Calculated properties

formula  space group  functional  result  expt.
barium squarate  I4/mcm  r2SCAN+rVV10  ω_max(Γ) without LO-TO splitting 1823 1/cm; differential Raman cross-section per unit volume of the most intense peak between 120 and 400 cm⁻¹ 293.6 10⁻⁹ per cm and steradian; area of the most intense Raman band in the 120–400 cm⁻¹ range as a percentage of the full-spectrum area 29 %; Raman efficiency summed over all non-longitudinal modes between 120 and 400 cm⁻¹ 681.0 10⁻⁹ per cm and steradian  -
ScZrNi2Sn2  R3m  r2SCAN  ω_max(Γ) without LO-TO splitting 228 1/cm; lowest optic-mode frequency ω_opt,min 113 1/cm; root mean square phonon frequency ω_rms 170 1/cm  -
Cu2VO3(AsO4)  Cm  r2SCAN+U  ω_max(Γ) without LO-TO splitting 987 1/cm; relative contribution of the strongest band to the total infrared intensity 17 %; integrated intensity of the strongest infrared band 1543 km/mol per formula unit; ΣI_IR/V (all modes) 68.40 km/mol per Å³  -
M'-lutetium orthotantalate  -  r2SCAN  ω_max(Γ) without LO-TO splitting 816 1/cm; fraction of the full-spectrum IR intensity in the strongest line between 770 and 1250 cm⁻¹ 2 %; integrated intensity of the strongest infrared band in the 770–1250 cm⁻¹ region 107 km/mol per formula unit; total IR intensity per unit volume between 770 and 1250 cm⁻¹ 1.50 km/mol per Å³; frequency of the strongest IR mode between 770 and 1250 cm⁻¹ 796 1/cm  -
In3Se2S2  C2/m  r2SCAN+rVV10  ω_max(Γ) without LO-TO splitting 232 1/cm  -
Ti2BN  Cmcm  r2SCAN  ω_max(Γ) without LO-TO splitting 803 1/cm; Raman shift of the strongest line from 700 to 1400 cm⁻¹ 803 1/cm  -
CaCu  P21/m  r2SCAN  ω_max(Γ) without LO-TO splitting 200 1/cm; lowest optic-mode frequency ω_opt,min 39 1/cm; in-phase vibration frequency of Ca and its periodic replicas 149.9 1/cm  -
CaIr2O6  P-31m  r2SCAN  ω_max(Γ) without LO-TO splitting 672 1/cm; relative contribution of the strongest band to the total infrared intensity 37 %; integrated intensity of the strongest infrared band 2112 km/mol per formula unit; ΣI_IR/V (all modes) 49.60 km/mol per Å³  -
CaPtGe2  Immm  r2SCAN  ω_max(Γ) without LO-TO splitting 266 1/cm; lowest optic-mode frequency ω_opt,min 59 1/cm; in-phase vibration frequency of Ca and its periodic replicas 175.8 1/cm  -
Mg30CrVO32  P4/mmm  r2SCAN+U  ω_max(Γ) without LO-TO splitting 636 1/cm; relative contribution of the strongest band to the total infrared intensity 39 %; integrated intensity of the strongest infrared band 14685 km/mol per formula unit; ΣI_IR/V (all modes) 63.58 km/mol per Å³; strongest IR peak wavenumber 400 1/cm  -
Ca2Pt2Ge  C2/c  r2SCAN  ω_max(Γ) without LO-TO splitting 231 1/cm; lowest optic-mode frequency ω_opt,min 64 1/cm; in-phase vibration frequency of Ca and its periodic replicas 172.4 1/cm  -
Cr2AlB2  Cmmm  r2SCAN  ω_max(Γ) without LO-TO splitting 880 1/cm; lowest optic-mode frequency ω_opt,min 274 1/cm; root mean square phonon frequency ω_rms 457 1/cm  -
Zn4Al2O7  P63/mmc  r2SCAN  ω_max(Γ) without LO-TO splitting 744 1/cm; position of the strongest Raman peak 608 1/cm; area fraction of the strongest peak in the Raman spectrum 37 %  -
samarium oxide fluoride  R-3m  r2SCAN  ω_max(Γ) without LO-TO splitting 473 1/cm; Raman shift of the strongest line from 120 to 400 cm⁻¹ 190 1/cm; differential Raman cross-section per unit volume of the most intense peak between 120 and 400 cm⁻¹ 36.2 10⁻⁹ per cm and steradian; area of the most intense Raman band in the 120–400 cm⁻¹ range as a percentage of the full-spectrum area 13 %; Raman efficiency summed over all non-longitudinal modes between 120 and 400 cm⁻¹ 58.5 10⁻⁹ per cm and steradian  -
CuInVO5  P21/c  r2SCAN+U  ω_max(Γ) without LO-TO splitting 932 1/cm; relative contribution of the strongest band to the total infrared intensity 11 %; integrated intensity of the strongest infrared band 685 km/mol per formula unit; ΣI_IR/V (all modes) 64.10 km/mol per Å³; strongest IR peak wavenumber 766 1/cm  -
BaBiBS4  P-1  r2SCAN  ω_max(Γ) without LO-TO splitting 909 1/cm; Raman shift of the strongest line from 120 to 400 cm⁻¹ 330 1/cm; differential Raman cross-section per unit volume of the most intense peak between 120 and 400 cm⁻¹ 2000.2 10⁻⁹ per cm and steradian; area of the most intense Raman band in the 120–400 cm⁻¹ range as a percentage of the full-spectrum area 23 %; Raman efficiency summed over all non-longitudinal modes between 120 and 400 cm⁻¹ 4633.8 10⁻⁹ per cm and steradian  -
CaFe3Ti4O12  Im-3  r2SCAN+U  ω_max(Γ) without LO-TO splitting 748 1/cm  -
barium pyroarsenate  P-1  r2SCAN  ω_max(Γ) without LO-TO splitting 902 1/cm; differential Raman cross-section per unit volume of the most intense peak between 120 and 400 cm⁻¹ 22.5 10⁻⁹ per cm and steradian; area of the most intense Raman band in the 120–400 cm⁻¹ range as a percentage of the full-spectrum area 5 %; Raman efficiency summed over all non-longitudinal modes between 120 and 400 cm⁻¹ 172.1 10⁻⁹ per cm and steradian  -
Ca5Pt3  I4/mcm  r2SCAN  ω_max(Γ) without LO-TO splitting 311 1/cm; lowest optic-mode frequency ω_opt,min 13 1/cm; in-phase vibration frequency of Ca and its periodic replicas 171.7 1/cm  -
cristobalite-type germanium(IV) oxide  P41212  r2SCAN  ω_max(Γ) without LO-TO splitting 947 1/cm; fraction of the full-spectrum IR intensity in the strongest line between 770 and 1250 cm⁻¹ 46 %; integrated intensity of the strongest infrared band in the 770–1250 cm⁻¹ region 812 km/mol per formula unit; total IR intensity per unit volume between 770 and 1250 cm⁻¹ 26.64 km/mol per Å³; frequency of the strongest IR mode between 770 and 1250 cm⁻¹ 846 1/cm  GeO2 (rutile, P42/mnm): highest zone-centre phonon = 870 cm⁻¹ (B2g Raman)
Mg3Si4O10(O2)  Cc  r2SCAN+rVV10  ω_max(Γ) without LO-TO splitting 1103 1/cm; Raman shift of the strongest line from 700 to 1400 cm⁻¹ 735 1/cm; differential Raman cross-section per unit volume of the most intense peak between 700 and 1400 cm⁻¹ 16.6 10⁻⁹ per cm and steradian; area of the most intense Raman band in the 700–1400 cm⁻¹ range as a percentage of the full-spectrum area 19 %; Raman efficiency summed over all non-longitudinal modes between 700 and 1400 cm⁻¹ 25.6 10⁻⁹ per cm and steradian  -
Y2BC2  I4/mmm  r2SCAN  ω_max(Γ) without LO-TO splitting 1300 1/cm; lowest optic-mode frequency ω_opt,min 136 1/cm; root mean square phonon frequency ω_rms 497 1/cm  -
yttrium digermanate  P-1  r2SCAN  ω_max(Γ) without LO-TO splitting 859 1/cm; differential Raman cross-section per unit volume of the most intense peak between 120 and 400 cm⁻¹ 16.4 10⁻⁹ per cm and steradian; area of the most intense Raman band in the 120–400 cm⁻¹ range as a percentage of the full-spectrum area 4 %; Raman efficiency summed over all non-longitudinal modes between 120 and 400 cm⁻¹ 178.0 10⁻⁹ per cm and steradian  -
α-cupric iodate  -  r2SCAN+U  ω_max(Γ) without LO-TO splitting 803 1/cm; relative contribution of the strongest band to the total infrared intensity 23 %; integrated intensity of the strongest infrared band 1304 km/mol per formula unit; ΣI_IR/V (all modes) 42.72 km/mol per Å³  -